Mg2Pt4In3 [Cmce, no. 64]; r²SCAN; minimum platinum–indium bond distance d_min 2.65 angstrom; minimum magnesium–platinum bond distance d_min 2.74 angstrom
Ba2LaAlSe5 [Cmc21]; r2SCAN+rVV10; calculated E_g 2.03 eV